Computed values

Formula  System  Theory  Remark  Result
Hf on Si's site near the interface of orthorhombic Hf0.5Zr0.5O2(100) on amorphous SiO2  2.1 Å into the amorphous SiO2 from interface 2, at a site bonded to 4 O  hybrid DFT (HSE06)  one site in one model; includes a wider rearrangement of the stack; involves a charge at which the stack's own anions bond to each other; not converged with the cell's size; its depth differs with its charge; this method missed its lab check; includes rebonding  ΔQ (+4/+2) 16.4 amu^½ Å
amorphous InGaZnO$_{4}$ with 6.9 OH/nm²  band of the O-H stretch of OH bonded to Ga (one mode per cell) at the reacting site before the step O-H* + HfCl4 → O-HfCl3* + HCl, slab model with a cell area of 1.2 nm²  rev-vdW-DF2  not checked against measurements; one small patch, and a learned potential made the glass  absolute IR intensity A per cell (E-field perpendicular to the surface) 3.6 km/mol